{"compound": "InVO2", "space_group": "R-3m", "system": "+4.5% [0001]/[1-100] shear strain", "method": "DFT-PBEsol", "net moment [μB per atom]": 0.4}
{"compound": "TiNbAl6", "space_group": "C2/m", "method": "HISS", "density of states within about 0.2 eV of the Fermi level [states/eV per atom]": 0.249}
{"compound": "MgSnF6", "space_group": "C2/m", "method": "DFT (r2SCAN)", "remark": "doubtful: two programs disagree under PBEsol", "lattice constant a [Å]": 9.305}
{"compound": "Ti2Ge", "space_group": "I4/mcm", "system": "on the lattice of Hf2Ge", "method": "PET-MAD-S 1.6 (machine-learned potential)", "lowest optical phonon at the zone centre (negative if imaginary) [cm⁻¹]": 89.78}
{"compound": "Lu2Zr2S7", "space_group": "Fd-3m", "method": "DFT-PBEsol", "Poisson's ratio (Hill average)": 0.367, "longitudinal speed of sound in a polycrystal [km/s]": 4.777, "transverse speed of sound in a polycrystal [km/s]": 2.189, "elastic Debye temperature [K]": 261.1}
{"compound": "KNaZnO2", "space_group": "C2/c", "method": "PBEsol+D3(BJ)", "energy of formation [eV per atom]": -1.5}
{"compound": "Sc6Cr2InS3", "space_group": "C2/m", "method": "DFT-PBEsol", "remark": "not the ground state", "density of states within about 0.4 eV of the Fermi level [states/eV per atom]": 0.766, "spin polarisation near the Fermi level [%]": -17.75, "shear modulus (Hill average) [GPa]": 40.24, "Young's modulus (Hill average) [GPa]": 101.7, "largest spin moment on one atom [μB]": 3.763, "Poisson's ratio (Hill average)": 0.263}
{"compound": "Li2PbF6", "space_group": "P-31m", "method": "DFT-PBEsol", "lowest optical phonon at the zone centre (negative if imaginary) [cm⁻¹]": 130.4, "mean electronic relative permittivity": 2.613, "long-wavelength refractive index (mean over directions)": 1.616, "birefringence (extraordinary less ordinary index)": 0.006}
{"compound": "spinel MgV2O4", "space_group": "Fd-3m", "system": "uniaxial strain ∥ [001]: -1.6%", "method": "DFT (r2SCAN)", "remark": "not the ground state; doubtful: the result may have an error that comes from the set-up or the analysis", "lowest optical phonon at the zone centre (negative if imaginary) [cm⁻¹]": -1403}
{"compound": "La4Ga2Si3Ge3", "space_group": "C2", "method": "hybrid DFT (HSE06)", "volume [Å³ per atom]": 23}
{"compound": "Ta2W", "space_group": "P4/nmm", "method": "hybrid DFT (HSE06)", "density of states within about 0.2 eV of the Fermi level [states/eV per atom]": 0.693}
{"compound": "GaAl2P3", "space_group": "C222", "method": "WC", "volume [Å³ per atom]": 21}
{"compound": "Hf2FeZn3", "space_group": "R-3m", "method": "DFT (r2SCAN)", "density of states within about 0.4 eV of the Fermi level [states/eV per atom]": 0.661, "largest spin moment on one atom [μB]": 2.508}
{"compound": "NdSF", "space_group": "Cmme", "method": "B1WC", "net moment [μB per atom]": 0.0}
{"compound": "SnPtTe4", "space_group": "P2/m", "method": "PET-OMAD-S (machine-learned potential)", "volume [Å³ per atom]": 27}
{"compound": "K2Al2Se3Te", "space_group": "C2", "system": "in the Ag2Al2Se3Te lattice", "method": "DD-r²SCANH", "calculated band gap [eV]": 3.5}
{"compound": "Mg2NbPd3", "space_group": "P4/mmm", "system": "-1% biaxial strain in the (100) plane", "method": "hybrid DFT (HSE06)", "remark": "without LO-TO splitting", "top optical phonon [cm⁻¹]": 302}
{"compound": "ZnInPS", "space_group": "R3m", "method": "DFT-PBEsol", "lowest optical phonon at the zone centre (negative if imaginary) [cm⁻¹]": 58.05}
{"compound": "K6S2Se", "space_group": "I4/mmm", "method": "PET-OMat-S (machine-learned potential)", "remark": "without LO-TO splitting", "top optical phonon [cm⁻¹]": 195}
{"compound": "YLuNb2O8", "space_group": "Cm", "method": "hybrid DFT (HSE06)", "lowest optical phonon at the zone centre (negative if imaginary) [cm⁻¹]": -31.05}
{"compound": "WV", "space_group": "Pm-3m", "method": "DFT-PBEsol", "volume [Å³ per atom]": 14}
{"compound": "Hf2ZrRh", "space_group": "P4/mmm", "system": "uniaxial strain ∥ [110]: +1.6%", "method": "hybrid DFT (HSE06)", "volume [Å³ per atom]": 20}
{"compound": "Y2AgGe", "space_group": "Amm2", "method": "hybrid DFT (HSE06)", "calculated band gap [eV]": 0.0}
{"compound": "CaBe5As4", "space_group": "P-3m1", "method": "MVS", "mean electron mass [electron masses]": 0.47}